Simulation summary

* a free-standing (112) film of 12 cation layers cut from tetragonal (P42/nmc) HfO2, indexed on a 3.6 × 3.6 × 5.2 Å cell, bare, held to its symmetry: r2SCAN+rVV10 (remark: not checked against measurements; keeps its phase only while its symmetry is held) mean bond length in cation layer 1 (counted from the surface, mean of both faces) 2.076 Å, mean bond length in cation layer 2 (counted from the surface, mean of both faces) 2.124 Å, mean bond length in cation layer 3 (counted from the surface, mean of both faces) 2.118 Å, mean bond length in cation layer 4 (counted from the surface, mean of both faces) 2.151 Å, mean bond length in cation layer 5 (counted from the surface, mean of both faces) 2.147 Å, mean bond length in cation layer 6 (counted from the surface, mean of both faces) 2.138 Å
* unsupported 8-cation-layer (011) slab cleaved from ferroelectric o-ZrO2 (Pca21), top and bottom surfaces each with 1 adsorbed HF per 38 Å² cell, polar direction c: r2SCAN+rVV10 (remark: not checked against measurements; it may have no barrier to the lower form; only metastable) mean bond length in cation layer 1 (counted from the polarization's positive face) 2.088 Å, mean bond length in cation layer 2 (counted from the polarization's positive face) 2.156 Å, mean bond length in cation layer 3 (counted from the polarization's positive face) 2.127 Å, mean bond length in cation layer 4 (counted from the polarization's positive face) 2.133 Å, mean bond length in cation layer 5 (counted from the polarization's positive face) 2.127 Å, mean bond length in cation layer 6 (counted from the polarization's positive face) 2.134 Å
* vacuum-separated Hf0.5Zr0.5O2 (010) slab containing 6 cation layers and constructed from the monoclinic structure (space group P21/c), Hf/Zr alternating plane by plane, lateral cell relaxed, areas of the unrelaxed cut, unpassivated: r2SCAN+rVV10 (remark: not checked against measurements) mean bond length in cation layer 1 (counted from the face with the higher vacuum level) 2.074 Å, mean bond length in cation layer 2 (counted from the face with the higher vacuum level) 2.128 Å, mean bond length in cation layer 3 (counted from the face with the higher vacuum level) 2.123 Å, mean bond length in cation layer 4 (counted from the face with the higher vacuum level) 2.122 Å, mean bond length in cation layer 5 (counted from the face with the higher vacuum level) 2.128 Å, mean bond length in cation layer 6 (counted from the face with the higher vacuum level) 2.077 Å